compound	space group	system	theory	remark	energy per atom referenced to the Pmm2 atomic arrangement [meV/atom]
KLaTi2O6	Fm-3m	-	PBE	doubtful: it includes the strain energy of another functional's geometry	53.70
MgHg2ZnSe4	C2, no. 5	-	PBEsol	-	-0.286
Ga3AlP2As2	Fmm2, no. 42	-	PET-OMat-S (machine-learned potential)	-	0.424
BaSrTi2O6	Fm-3m	-	rSCAN	doubtful: it includes the strain energy of another functional's geometry	7.750
InGaAl2P3As	Amm2, no. 38	Amm2 ordering, 50% unlike pairs	PET-MAD-S 1.6 (machine-learned potential)	-	12.56
NbVN2	P-6m2, no. 187	-	MACE-MPA-0 (machine-learned potential)	-	-12.39
Ga3AlAs4	Fmm2, no. 42	-	MS2	doubtful: it includes the strain energy of another functional's geometry	0.255
Ga3AlAsP2Sb	Pm, no. 6	-	PET-OMat-S (machine-learned potential)	-	-12.63